- monoclinic K3 O8 P2 Tm1 [P2$_{1}$/m, #11]: DFT-r2SCAN mean force-constant self-term for K 54 N/m, mean force-constant self-term for Tm 221 N/m, mean force-constant self-term for P 1016 N/m, mean force-constant self-term for O 320 N/m
- K2TeO3 [P-3]: DFT-r2SCAN mean force-constant self-term for K 41 N/m, mean force-constant self-term for Te 551 N/m, mean force-constant self-term for O 188 N/m
- hexagonal ordered W$_{0.5}$Mo$_{0.5}$Te$_{2}$ [P-6m2, #187]: r2SCAN+rVV10 mean force-constant self-term for W 284 N/m, mean force-constant self-term for Mo 271 N/m, mean force-constant self-term for Te 169 N/m
- Cu2HfTe3 [C2/m]: DFT-r2SCAN mean force-constant self-term for Cu 68 N/m, mean force-constant self-term for Hf 152 N/m, mean force-constant self-term for Te 120 N/m
- CsCl-type cesium bromide [Pm-3m, #221]: r2SCAN+rVV10 mean force-constant self-term for Cs 27 N/m, mean force-constant self-term for Br 28 N/m
- wurtzstannite Cu$_{2}$MnGeSe$_{4}$: DFT-r2SCAN mean force-constant self-term for Cu 64 N/m, mean force-constant self-term for Mn 93 N/m, mean force-constant self-term for Ge 188 N/m, mean force-constant self-term for Se 132 N/m
- monoclinic CuH$_{10}$C$_{10}$P$_{2}$O$_{2}$I [C2, #5]: r2SCAN+rVV10 mean force-constant self-term for Cu 102 N/m, mean force-constant self-term for H 234 N/m, mean force-constant self-term for C 731 N/m, mean force-constant self-term for P 396 N/m, mean force-constant self-term for O 518 N/m, mean force-constant self-term for I 59 N/m
- cubic N1 Ti3 Zn3 [Fd-3m, #227]: DFT-r2SCAN mean force-constant self-term for Ti 166 N/m, mean force-constant self-term for Zn 131 N/m, mean force-constant self-term for N 204 N/m
- scheelite-type lanthanum arsenate: DFT-r2SCAN mean force-constant self-term for La 184 N/m, mean force-constant self-term for As 752 N/m, mean force-constant self-term for O 243 N/m
- quartz (silica) [P3$_{2}$21, #154]: DFT-r2SCAN mean force-constant self-term for Si 788 N/m, mean force-constant self-term for O 418 N/m
- RbBi2Br7 [P-1]: r2SCAN+rVV10 mean force-constant self-term for Rb 10 N/m, mean force-constant self-term for Bi 122 N/m, mean force-constant self-term for Br 50 N/m
- hexagonal Mn3 O8 Zn2 [P6$_{3}$mc, #186]: r2SCAN+U mean force-constant self-term for Zn 165 N/m, mean force-constant self-term for Mn 462 N/m, mean force-constant self-term for O 242 N/m